ordered Cs0.5K0.5CaP in P4mm, No. 99 by DFT (LDA) => cell volume per atom 30.8 Å³ per atom
MgV4AlC2 in P-6m2, No. 187 by hybrid DFT (HSE06) => calculated energy gap 0.00 eV
Pt10GaSn in P-1, No. 2 by DFT (LDA) (remark: doubtful: it includes the strain energy of another functional's geometry) => ΔHf -0.23 eV/atom
Al6As5Sb in C222, No. 21, at 3 GPa by DFT (r2SCAN) => unit cell dimension a 5.691 Å, b 17.04 Å, cell length c 5.690 Å, mass density 3.962 g/cm3, mean NN distance 2.447 Å, shortest As–neighbor distance in the first coordination shell 2.432 Å